{"formula": "amorphous SiO2 with an areal fluorine density of 4.1 atoms/nm²", "case": "etch step (*O)SiF3 + HCl(g) → *OH + SiClF3(g) (HCl breaking the last Si-O back bond; once the site has reacted with 2 HF), reacting Si initially has nearest neighbors F at 1.56, 1.57 and 1.57 Å and O at 1.60 Å and loses its bond to the one at 1.60 Å, 1.45 nm² cell", "xc": "transition-state theory on HSE06-D3(BJ)//r2SCAN+rVV10 with a ωB97M-V cluster correction", "remark": "r2SCAN+rVV10 missed its lab check on barriers; one patch of a glass that a learned potential made; one site of one small amorphous model; the surface is metastable, as it has a lower form", "log10(r/s⁻¹) for barrier crossing per vacant site from the gas at 1 Torr and 25 °C": -20.5, "log10(r/s⁻¹) for barrier crossing per vacant site from the gas at 1 Torr and 250 °C": -10.9, "log10(r/s⁻¹) for barrier crossing per vacant site from the gas at 1 Torr and 600 °C": -5.7, "log10 of the elementary-step rate constant in s⁻¹ from the adsorbed state at T = 25 °C": -13.5, "log10 of the elementary-step rate constant in s⁻¹ from the adsorbed state at T = 250 °C": -2.6}